Calculated properties

1. BN in F-43m, interstitial Ta: DFT-HSE06 (remark: a lower state may be missing; not converged with the cell's size; spin-orbit coupling matters here, and is left out; less sure for a partly filled d or f shell; the host's gap may be too narrow; the guest may have taken a host atom's site; this method missed its lab check) transition level ε(+/0) measured from the VBM 3.57 eV, donor ionization energy (+/0) 2.22 eV, acceptor ionization energy (0/-) 5.40 eV, transition level ε(0/-) measured down from the CBM 0.39 eV
2. reaction AlCpI2* → AlI2* + (Cp)* on Al-terminated D023-ZrAl3(110): optB88-vdW//rev-vdW-DF2 (remark: the same calculation in rev-vdW-DF2 missed its lab check) energy barrier for the surface reaction from the adsorbed initial state 0.40 eV, ETS relative to the gas-phase reactant -2.08 eV
3. inward hopping of N at the Al termination of RuAl(100), initial state: most stable surface site, final state: most stable subsurface site down to 2.15 Å, moving atom: the most weakly adsorbed of 4 N per cell (5.6 nm⁻²), others remain adsorbed: BEEF-vdW on rescaled rev-vdW-DF2 geometries (remark: not checked against measurements; the saddle leads to a state with another adatom moved) overall activation barrier Ea (not ZPE-corrected) 1.62 eV
4. NH₂NH* on Ir(111) at an EtCp precoverage of 1.9 nm⁻², simulation cell of 1.61 nm² in the surface plane: rev-vdW-DF2 (remark: this method missed its lab check on clean surfaces; the clean surface's cell may differ in width) coverage-induced change in adsorption energy from the clean surface (positive if weaker) 0.52 eV
5. CH₂C(CH₂)N(ads) → CH₂CN(ads) + CH₂(ads) on mixed-terminated (Hf/N) HfN(100): rev-vdW-DF2 (remark: not checked against measurements) ΔE of reaction with adsorbates at infinite separation 0.64 eV
6. Al(C2H5)2Cp adsorbed on Al/Cu-terminated θ-CuAl2(101): RPBE//rev-vdW-DF2 (remark: the same calculation in rev-vdW-DF2 missed its lab check) formation energy (against Al(C2H5)2Cp(g)) 0.06 eV, reaction energy of formation from solid aluminum, gaseous CH₄ and gaseous H₂ 9.80 eV
7. hydroxyl-covered β-Ga₂O₃(010) slab with 5.8 terminal and 5.8 bridging OH per nm² of surface, N atom (in C11H25HfN3; bonded to H, 2 C and Hf) of reacted HfCp(NMe2)3 (turned into C11H25HfN3 (with H2 from the slab, on O)), adsorbate coverage of 0.73 per nm²: r²SCAN+rVV10 (remark: other products may be lower) N-H bond distance 1.02 Å, N-C bond distance 1.47 Å, N-Hf bond distance 2.43 Å, z − z(top heavy atom of the adsorbate-free surface) 2.1 Å
8. 4H-SiC in P63mc, F on C's site next to Mg on Si's site, 4H polytype, charge -1, on the C site with 4 Si at 1.89 Å and the Si site with 4 C at 1.89 to 1.90 Å, atom: F with 1 Si at 1.64 Å and 1 Mg at 1.90 Å, part of the defect: r²SCAN ΔSCF (remark: such values missed their lab check, which had only other elements) F 1s XPS chemical shift vs. F on the C site (q = +1) -1.21 eV, initial-state term of ΔEB(F 1s) (reference: F on the C site, defect charge +1) -1.56 eV, final-state contribution to the F 1s core-level shift relative to F on the C site in charge state +1 0.35 eV
9. Ta substituting for Al at the Σ3 (111)[1-10] symmetric tilt grain boundary in CsCl-type NiAl, one solute atom per 0.57 nm²: RPBE (remark: not checked against measurements; the fracture surfaces are metastable) change in ideal work of separation per segregant atom, Rice-Wang thermodynamic model, segregant at its most favourable site on either fracture surface (negative if embrittling) 0.06 eV
10. amorphous In-Ga-Zn oxide (In:Ga:Zn = 5:1:6), In atom (neighbours O at 2.08, 2.13, 2.15, 2.25, 2.25 and 2.35 Å; nearest metal Zn at 2.99 Å), defect-free, quenched sample 7: LAK ΔSCF on r²SCAN geometries (remark: not checked against measurements; a learned potential made the glass) In 3d BE shift vs. mean In BE of the defect-free film -0.05 eV
11. pre-reaction complex of the gas-phase protolysis In(CH₃)₃ + HN(CH₃)₂ → In(N(CH₃)₂)(CH₃)₂ + CH₄, singlet state: PBE0-D3(BJ)//ωB97X-D3(BJ) (remark: not checked against measurements) enthalpy at 298 K with respect to the infinitely separated reactants -73.7 kJ mol⁻¹
12. amorphous In-Zn mixed oxide with a molar In-to-Zn ratio of 1:3, O atom (bonded to 1 In and 3 Zn; 3.49 Å from the defect) at an O vacancy holding one H (charge -1; as H on metal; the missing O was bonded to 1 In and 3 Zn; nearest metals Zn at 1.5 Å, Zn at 1.9 Å, In at 2.2 Å, Zn at 2.7 Å and Zn at 2.9 Å): LAK on r²SCAN geometries (remark: such values missed their lab check; a learned potential made the glass; it may ionize in a larger cell; metals trap two of the electrons, and in HSE06 such forms are almost never as stable as charge +1) ¹⁷O QCC (C_Q) 1.08 MHz
13. amorphous Ga-Zn oxide (Ga:Zn = 1:1), O atom (bonded to 2 Ga and 1 Zn; 2.89 Å from the defect) at an O vacancy (charge 0; the missing O was bonded to 1 Ga and 2 Zn; nearest metals Zn at 1.4 Å, Ga at 1.7 Å, Zn at 1.9 Å, Ga at 3.1 Å and Ga at 3.4 Å): DFT-r2SCAN (remark: not checked against measurements; a learned potential made the glass; with the core hole its sign may differ) initial-state ΔBE(O 1s) vs. the O mean in the defect-free film -0.08 eV, O 1s binding energy shift without final-state effects, relative to the same atom in the absence of the defect -0.05 eV
14. amorphous In-Ga-Zn oxide (In:Ga:Zn = 1:1:2), Zn atom (bonded to 4 O at 1.96 to 2.03 Å), defect-free, quenched sample 7: DFT-r2SCAN (remark: such values missed their lab check; a learned potential made the glass) ⁶⁷Zn NMR quadrupolar coupling parameter C_Q 14.8 MHz, quadrupolar asymmetry 0.83
15. ordered GeSe₀.₇₅S₀.₂₅ in P1̄, no. 2, interstitial ruthenium, ordered alloy: DD-RSH-CAM (remark: a lower state may be missing; a charge may not be stable; this method missed its lab check on levels) full width at half maximum of the emission band at 300 K for electron capture at charge +1 0.28 eV
16. hydrolysis of Si(OSiH₃)₃–OH (a cluster mimicking SiO₂) at the Si–O bond promoted by NH₃(aq), associative pathway, 3 additional explicit waters, etchant concentration 1 mol/L: ωB97M-V/C-PCM//B3LYP-D4 (remark: this method missed its lab check; the change with temperature is unreliable) base-10 logarithm of the per-bond Eyring rate in s⁻¹ at 80 °C and an etchant concentration of 1 mol L⁻¹ 1.7